| formula | space group | case | theory | atomic volume [Å³ per atom] |
|---|---|---|---|---|
| CrZrHfN3 | P3m1 | under uniaxial strain of -0.75% in the [1-100] direction | PET-OMat-S (machine-learned potential) | 11 |